Simulation summary

α-Al<sub>2</sub>O<sub>3</sub>, interstitial hydrogen atom complexed with a magnesium substitutional on aluminum (H<sub>i</sub>–Mg<sub>Al</sub>), charge +1, spin 1/2, about C1 symmetry, nucleus: O with 4 Al at 1.87 to 2.03 Å, 2.46 Å from the atom with the most spin; DD-PBE0 on HSE06 geometries (remark: this charge is never the stable one); a<sub>iso</sub>(¹⁷O): -20.7 MHz; ¹⁷O anisotropic HFCC A<sub>aniso</sub> (A∥ = A<sub>iso</sub> + 2A_aniso): -19.4 MHz; nuclear quadrupole coupling constant of ¹⁷O: -1.01 MHz; integrated spin magnetization in the atom's Voronoi volume: 0.107 electrons
MgO (No. 225), magnesium vacancy defect (Vac<sub>Mg</sub>), charge +1, spin 3/2, about C2v symmetry, nucleus: O with 5 Mg at 2.12 to 2.23 Å, with the most spin, mean of 2 alike; PBEsol on HSE06 geometries (remark: HSE06, which gave the structure, may spread the hole too far); a<sub>iso</sub>(¹⁷O): -8.04 MHz; ¹⁷O anisotropic HFCC A<sub>aniso</sub> (A∥ = A<sub>iso</sub> + 2A_aniso): -21.7 MHz; nuclear quadrupole coupling constant of ¹⁷O: -7.50 MHz; integrated spin magnetization in the atom's Voronoi volume: 0.491 electrons
alpha-quartz O<sub>2</sub>Si (No. 154), nitrogen substitutional on oxygen complexed with a boron substitutional on silicon (N<sub>O</sub>–B<sub>Si</sub>), charge +1, spin 1/2, about C1 symmetry, nucleus: O with 2 Si at 1.59 to 1.62 Å, 3.57 Å from the atom with the most spin; r2SCAN on HSE06 geometries (remark: in a test radical the isotropic part was over 25% off the all-electron value); a<sub>iso</sub>(¹⁷O): -3.33 MHz; ¹⁷O anisotropic HFCC A<sub>aniso</sub> (A∥ = A<sub>iso</sub> + 2A_aniso): -3.63 MHz
monoclinic HfO<sub>2</sub> (No. 14), oxygen vacancy defect complexed with a silicon substitutional on hafnium (Vac<sub>O</sub>–Si<sub>Hf</sub>), charge +1, spin 1/2, on the O site with 3 Hf at a mean 2.08 Å, about C1 symmetry, nucleus: O with 4 Hf at 2.11 to 2.30 Å, 2.11 Å from the atom with the most spin; PBEsol on HSE06 geometries (remark: this charge is never the stable one); a<sub>iso</sub>(¹⁷O): -12.3 MHz; ¹⁷O anisotropic HFCC A<sub>aniso</sub> (A∥ = A<sub>iso</sub> + 2A_aniso): -1.79 MHz; nuclear quadrupole coupling constant of ¹⁷O: -0.67 MHz; integrated spin magnetization in the atom's Voronoi volume: 0.014 electrons
GaInO<sub>4</sub>Zn (No. 10), phosphorus substitutional on oxygen (P<sub>O</sub>), Ga and Zn ordered in rows, charge +2, spin 1/2, on the O site with 2 Ga and 2 Zn at a mean 2.03 Å, about C1 symmetry, nucleus: O with 1 Ga at 1.96 Å and 3 In at 2.18 to 2.33 Å, 2.77 Å from the atom with the most spin; DD-PBE0 on HSE06 geometries (remark: this charge is never the stable one); a<sub>iso</sub>(¹⁷O): -9.65 MHz; ¹⁷O anisotropic HFCC A<sub>aniso</sub> (A∥ = A<sub>iso</sub> + 2A_aniso): -6.25 MHz; nuclear quadrupole coupling constant of ¹⁷O: -1.66 MHz; integrated spin magnetization in the atom's Voronoi volume: 0.036 electrons
monoclinic O<sub>2</sub>Zr, interstitial carbon atom (C<sub>i</sub>), charge -1, spin 1/2, about C1 symmetry, nucleus: O with 4 Zr at 2.16 to 2.31 Å, 2.69 Å from the atom with the most spin; HSE06 (remark: this charge is never the stable one); a<sub>iso</sub>(¹⁷O): -19.6 MHz; ¹⁷O anisotropic HFCC A<sub>aniso</sub> (A∥ = A<sub>iso</sub> + 2A_aniso): -5.75 MHz; nuclear quadrupole coupling constant of ¹⁷O: 0.88 MHz; quadrupolar asymmetry parameter η<sub>Q</sub>: 0.85; integrated spin magnetization in the atom's Voronoi volume: 0.041 electrons; atomic s spin population ρ<sub>s</sub> (PAW sphere): 0.002 electrons
ordered Hf<sub>0.5</sub>Zr<sub>0.5</sub>O<sub>2</sub> (No. 7), oxygen self-interstitial complexed with an interstitial hydrogen atom (O<sub>i</sub>–H<sub>i</sub>), polar orthorhombic phase, Hf and Zr in alternate (001) planes, charge 0, spin 1/2, about C1 symmetry, nucleus: O with 1 O at 2.05 Å, 2 Zr at 2.10 to 2.16 Å and 1 Hf at 2.20 Å, 2.05 Å from the atom with the most spin; HSE06 (remark: this charge is never the stable one); a<sub>iso</sub>(¹⁷O): -64.4 MHz; ¹⁷O anisotropic HFCC A<sub>aniso</sub> (A∥ = A<sub>iso</sub> + 2A_aniso): -67.5 MHz; nuclear quadrupole coupling constant of ¹⁷O: -5.45 MHz; quadrupolar asymmetry parameter η<sub>Q</sub>: 0.13; integrated spin magnetization in the atom's Voronoi volume: 0.409 electrons; atomic s spin population ρ<sub>s</sub> (PAW sphere): 0.010 electrons
sinoite (N<sub>2</sub>OSi<sub>2</sub>), oxygen vacancy defect (Vac<sub>O</sub>), charge +1, spin 1/2, about Cs symmetry, nucleus: O with 2 Si at 1.62 to 1.63 Å, 3.62 Å from the atom with the most spin, mean of 2 alike; PBEsol on HSE06 geometries (remark: this charge is never the stable one); a<sub>iso</sub>(¹⁷O): -4.20 MHz; ¹⁷O anisotropic HFCC A<sub>aniso</sub> (A∥ = A<sub>iso</sub> + 2A_aniso): -0.49 MHz; nuclear quadrupole coupling constant of ¹⁷O: -5.08 MHz; integrated spin magnetization in the atom's Voronoi volume: 0.003 electrons
bixbyite In<sub>2</sub>O<sub>3</sub> (No. 206), cobalt substitutional on indium (Co<sub>In</sub>), charge +1, spin 1/2, on the In site with 6 O at a mean 2.18 Å, about S6 symmetry, nucleus: O with 1 Co at 1.94 Å and 3 In at 2.22 to 2.27 Å, 1.94 Å from the atom with the most spin, mean of 6 alike; r2SCAN on HSE06 geometries (remark: in a test radical the isotropic part was over 25% off the all-electron value); a<sub>iso</sub>(¹⁷O): -0.76 MHz; ¹⁷O anisotropic HFCC A<sub>aniso</sub> (A∥ = A<sub>iso</sub> + 2A_aniso): 6.42 MHz
beta-Ga<sub>2</sub>O<sub>3</sub> (No. 12), interstitial hydrogen atom complexed with a nitrogen substitutional on oxygen (H<sub>i</sub>–N<sub>O</sub>), charge +1, spin 1/2, on the O site with 3 Ga at a mean 1.87 Å, about C1 symmetry, nucleus: O with 3 Ga at 1.84 to 1.94 Å, 2.95 Å from the atom with the most spin; PBEsol on HSE06 geometries (remark: this charge is never the stable one); a<sub>iso</sub>(¹⁷O): -2.98 MHz; ¹⁷O anisotropic HFCC A<sub>aniso</sub> (A∥ = A<sub>iso</sub> + 2A_aniso): -6.39 MHz; nuclear quadrupole coupling constant of ¹⁷O: 5.97 MHz; integrated spin magnetization in the atom's Voronoi volume: 0.038 electrons
rutile O<sub>2</sub>Ti, fluorine substitutional on oxygen (F<sub>O</sub>), charge 0, spin 1/2, about Cs symmetry, nucleus: O with 3 Ti at 1.88 to 2.02 Å, 2.02 Å from the atom with the most spin; r2SCAN on HSE06 geometries (remark: in a test radical the isotropic part was over 25% off the all-electron value); a<sub>iso</sub>(¹⁷O): 5.06 MHz; ¹⁷O anisotropic HFCC A<sub>aniso</sub> (A∥ = A<sub>iso</sub> + 2A_aniso): -2.58 MHz
wurtzite AlN (P63mc), O on N's site next to a vacancy of Al, charge +1, spin 3/2, about Cs symmetry, nucleus: O with 3 Al at 1.83 to 1.84 Å, part of the defect, 3.49 Å from the atom with the most spin; DD-PBE0 on HSE06 geometries (remark: a state with opposed spins is lower; the ground state is unsure); a<sub>iso</sub>(¹⁷O): -0.95 MHz; ¹⁷O anisotropic HFCC A<sub>aniso</sub> (A∥ = A<sub>iso</sub> + 2A_aniso): -0.71 MHz; nuclear quadrupole coupling constant of ¹⁷O: 2.91 MHz; integrated spin magnetization in the atom's Voronoi volume: 0.014 electrons